DFT results

a shorted capacitor of polar (Pca21) HfO2 (001) between Mo(110) electrodes, 8 cation planes thick, bcc Mo strained to fit the film, abrupt single-domain model, polarization counted from cubic fluorite, with 1/2 O added and 1/2 H added for each outermost cation at its top interface, polarized toward the top interface, at the interface that the polarization points toward by r2SCAN+rVV10 (remark: not checked against measurements) → areal density of H(film)–Mo(electrode) contacts 6.4 per nm², shortest H(film)–Mo(electrode) distance 1.78 angstrom, avg. contact length, film H to electrode Mo 1.95 angstrom, areal density of O(film)–Mo(electrode) contacts 21.7 per nm², shortest O(film)–Mo(electrode) distance 2.09 angstrom, avg. contact length, film O to electrode Mo 2.22 angstrom